Calculated properties

Q: What does DFT-PBEsol give for Sn2GePb (P3m1)?
A: The crystallographic density Dx is 6.519 g cm⁻³, the average nearest-neighbor distance ⟨dNN⟩ is 2.724 angstrom, the cell parameter a is 4.508 angstrom, the c is 14.97 angstrom and the average distance from the Pb site to its 4 nearest neighbors is 2.856 angstrom.

Q: What does DFT-r2SCAN give for Re2O4Cl5 (P1) (+1.5% biaxial strain in the (001) plane)?
A: The total magnetic moment per atom is 0.1 μB/atom.

Task: estimate the DFT-PBEsol result for sodium silicide (C2/c) (+1.6% biaxial strain in the (001) plane).
Answer: electron band mass 0.29 m0

Task: estimate the DFT-PBE result for Cd2ZnTe3 (Cmc21) (+2% biaxial strain in the (010) plane).
Answer: electron band mass 0.06 m0

Q: What does SevenNet-0 (machine-learned potential) give for CoPt3Ni4Si8 (Cm) (-1.5% uniaxial strain along [001])?
A: The volume per atom is 13 Å^3/atom.

Task: estimate the rev-vdW-DF2 result for manganese chloride (C2/m) (+1.5% shear strain between [100] and [010]).
Answer: max. atomic spin moment ms 4.401 Bohr magnetons, elastic strain energy 0.298 meV/atom and shearing stress (τ) 0.288 GPa

Task: estimate the PET-OMat-S (machine-learned potential) result for a sheet of GeNBr.
Answer: lowest zone-center optical phonon frequency (negative if imaginary) 46.28 cm-1

Task: estimate the HSEsol result for a sheet of Sc2Se2Te (+3.6% biaxial strain in its plane).
Answer: ionization potential 6.5 eV

Q: What does DFT-r2SCAN give for a sheet of V2S3Se (remark: doubtful: it includes the strain energy of another functional's geometry)?
A: The E_f is -1.0 eV per atom.

Task: estimate the GFN1-xTB (tight binding) result for Ga5N4As (I-4m2).
Answer: elastic stiffness constant C44 45.71 GPa, νH 0.297, empirical Vickers hardness estimate 6.023 GPa, polycrystalline longitudinal sound velocity 5.078 km s⁻¹, transverse elastic wave velocity in the polycrystal 2.731 km s⁻¹ and Debye temperature from elastic constants 369.0 K

Task: estimate the PET-MAD-S 1.6 (machine-learned potential) result for RuNbC2 (P-6m2) (at 6 GPa).
Answer: volume per atom 12 Å^3/atom

Task: estimate the optB86b-vdW result for a sheet of GeSe (+4.8% uniaxial strain along a shortest lattice vector) (remark: doubtful: the k-points may have missed a band edge, or a crossing of bands).
Answer: electron affinity (EA) 3.8 eV

Q: What does AM05 give for GaAlAs2 (P3m1) (+2% biaxial strain in the (0001) plane)?
A: The lowest zone-center optical phonon frequency (negative if imaginary) is 62.62 cm-1.

Task: estimate the PET-OMAD-S (machine-learned potential) result for Ti3Ta3Ru4Cu2 (P-3m1) (+1.2% biaxial strain in the (0001) plane).
Answer: volume per atom 15 Å^3/atom

Q: What does DFT-r2SCAN give for a sheet of ScSbSe3 (remark: doubtful: it includes the strain energy of another functional's geometry)?
A: The E_f is -1.1 eV per atom.

Q: What does DFT (LDA) give for GeZnO2 (P21/m) (on the lattice of SnZnO2)?
A: The calculated direct gap Eg,dir is 0.943 eV.

Task: estimate the SevenNet-l3i5 (machine-learned potential) result for Au4Li (R-3m) (-1% biaxial strain in the (0001) plane).
Answer: elastic strain energy 2.245 meV/atom and mean in-plane stress σ∥ (positive = tensile) -2.215 GPa

Q: What does MACE-MPA-0 (machine-learned potential) give for a sheet of AsSbSTe2 (+2% biaxial strain in its plane)?
A: The elastic strain energy is 5.719 meV/atom and the mean normal membrane stress (tension positive) is 1.526 N/m.

Q: What does DFT-PBE give for C49 TiSi2 (Cmcm) (+2% uniaxial strain along [010], other dimensions held)?
A: The average nearest-neighbor distance ⟨dNN⟩ is 2.508 angstrom, the shortest center-to-vertex distance in the Ti coordination polyhedron is 2.598 angstrom and the longest center-to-vertex distance in the Ti coordination polyhedron is 2.861 angstrom.

Q: What does DFT-PBEsol give for a sheet of VSnSe4 (+1% uniaxial strain in its plane, at right angles to a shortest lattice vector)?
A: The cell parameter a is 3.459 angstrom, the b lattice parameter is 6.637 angstrom, the average nearest-neighbor distance ⟨dNN⟩ is 2.519 angstrom, the vertical height h between the lowest and highest atoms is 3.107 angstrom, the shortest center-to-vertex distance in the V coordination polyhedron is 2.465 angstrom and the longest center-to-vertex distance in the V coordination polyhedron is 2.503 angstrom.

Task: estimate the MACE-MPA-0+D3(BJ) (machine-learned potential) result for InAlO3 (R3c) (+0.5% biaxial strain in the (11-20) plane).
Answer: elastic strain energy 0.478 meV/atom and mean in-plane stress σ∥ (positive = tensile) 1.473 GPa

Q: What does PET-OMat-S (machine-learned potential) give for ZrRuPtSi2 (I-4m2)?
A: The E_f is -0.9 eV per atom.

Q: What does DFT (LDA) give for Ge4STe3 (Pm) (+1.5% biaxial strain in the (010) plane)?
A: The volume per atom is 25 Å^3/atom.

Q: What does DFT-r2SCAN give for MnFe2Pt4Ni5 (Pmmm)?
A: The total magnetic moment per atom is 1.3 μB/atom.

Task: estimate the HSEsol result for TiV3O6 (R3) (+0.5% biaxial strain in the (0001) plane).
Answer: total magnetic moment per atom 0.1 μB/atom

Q: What does DFT-PBEsol give for Mg4ZnO5 (I4/m) (+2% biaxial strain in the (001) plane, other dimensions held)?
A: The elastic strain energy is 8.076 meV/atom and the mean in-plane stress σ∥ (positive = tensile) is 6.884 GPa.

Q: What does DFT-r2SCAN give for YAu2Cd (Fm-3m)?
A: The lowest zone-center optical phonon frequency (negative if imaginary) is 64.19 cm-1.

Q: What does MACE-MPA-0 (machine-learned potential) give for Ta3Nb3Zn4 (Amm2)?
A: The bulk elastic modulus is 160 GPa.

Task: estimate the WC result for scheelite-type sodium perrhenate (+3.6% biaxial strain in the (001) plane).
Answer: electron band mass 3.76 m0

Task: estimate the HSE06@PBE result for sodium chloride.
Answer: calculated energy gap 6.5 eV
In experiments on NaCl (Fm-3m), the band gap is 8.9 eV.

Task: estimate the DFT (LDA) result for Na3LiS4 (P-3m1) (-2.4% biaxial strain in the (0001) plane).
Answer: hole eff. mass (directional harmonic avg.) 1.330 m0, elastic strain energy 6.858 meV/atom and mean in-plane stress σ∥ (positive = tensile) -2.485 GPa

Q: What does DFT (LDA) give for LaAlPAs (P3m1)?
A: The volume per atom is 27 Å^3/atom.